Formula, Symmetry, Method, Shear modulus (Hill average) [GPa], Young's modulus (Hill average) [GPa], Elastic constant C11 [GPa], Elastic constant C12 [GPa], Elastic constant C13 [GPa]
BiGaCl6, R-3, PBEsol, 17.46, 43.18, 46.31, 9.11, 21.17